According to r²SCAN, against HSE06's band edges, an O vacancy (VO) in orthorhombic La₂O₅Ti has an EC − ED of the O vacancy of 1.05 eV and an ionization energy of the deepest defect level, measured from the nearer band edge of 1.05 eV.